Ti/Ag(111) (single adatom, 3% biaxial tensile strain) was studied in r2SCAN+rVV10, where its d(ad–Ag), shortest, most stable site equals 2.72 Å, its perpendicular height over the clean surface's highest atom, in the most favorable site equals 2.01 Å, its net Bader charge at the lowest-energy adsorption site equals 0.83 e, its magnitude of the Hirshfeld atomic spin population N↑ − N↓ of the adatom at the minimum-energy site equals 2.43 μB and its energy in the hcp hollow less that in the fcc hollow equals -0.011 eV.